r2SCAN+rVV10 shifted to the HSE06 gap predicts that C22H19CuN3O5S (P1, #1) has a refractive index at long wavelengths of 1.80, an electronic permittivity of 3.24, a refractive index at 589 nm of 1.85, a birefringence at long wavelengths of 0.332, a birefringence at 589 nm of 0.384 and a Abbe number of 20.